First-principles data

[r²SCAN] Mn2Rh9Zn (P4/mmm, #123): 3d orbital population per Mn atom (occupied states) = 5.5, normalized first moment of the occupied Mn 3d projected density of states about EF = -2.76 eV, 4d orbital population per Rh atom (occupied states) = 8.3, normalized first moment of the occupied Rh 4d projected density of states about EF = -2.70 eV, 3d orbital population per Zn atom (occupied states) = 10, normalized first moment of the occupied Zn 3d projected density of states about EF = -7.06 eV
[r2SCAN+rVV10 shifted to the HSE06 gap] TlMnNpSe3 (P2_1/m, #11): refractive index extrapolated to infinite wavelength = 2.70, high-frequency dielectric constant = 7.29, refractive index at 589 nm = 2.79, birefringence Δn at long wavelengths = 0.300, Δn(589 nm) = 1.070, optical absorption edge at 1 μm⁻¹ (direct transitions only) = 1.84 eV